First-principles data

Crystal & System & Theory & Remark & Result \\
\hline
adsorbed layer of O atoms on Al-terminated Ni₂Al₃(101̄1) & simulation cell of 1.21 nm² in the surface plane & r2SCAN+rVV10//rev-vdW-DF2 & not checked against measurements & adsorbate formation energy averaged over the layer, 0.8 nm⁻², with the chemical potential set by O₂(g) -4.76 eV; adsorbate formation energy averaged over the layer, 2.5 nm⁻², with the chemical potential set by O₂(g) -4.80 eV; adsorbate formation energy averaged over the layer, 4.1 nm⁻², with the chemical potential set by O₂(g) -4.72 eV \\
atomic C adsorbed on the Al/Cu-terminated (001) surface of η2-CuAl (axis setting b < c < a) & simulation cell of 1.23 nm² in the surface plane & RPBE//rev-vdW-DF2 & not checked against measurements; the surface itself rearranges; lies above a mixture of thinner and denser layers in rev-vdW-DF2 & E_form per adsorbate (mean, 2.4 nm⁻², reference states CH₄(g), H₂(g)) 2.70 eV; E_form per adsorbate (mean, 4.1 nm⁻², reference states CH₄(g), H₂(g)) 2.67 eV; E_form per adsorbate (mean, 6.5 nm⁻², reference states CH₄(g), H₂(g)) 2.68 eV; E_form per adsorbate (mean, 8.9 nm⁻², reference states CH₄(g), H₂(g)) 2.80 eV \\
adlayer of NH on Al-terminated D023-ZrAl₃(110) & simulation cell of 1.47 nm² in the surface plane & r2SCAN+rVV10//rev-vdW-DF2 & not checked against measurements; the surface itself rearranges & E_form per adsorbate (mean, 12.2 nm⁻², reference states NH₃(g), H₂(g)) -0.90 eV; E_form per adsorbate (mean, 14.3 nm⁻², reference states NH₃(g), H₂(g)) -0.79 eV \\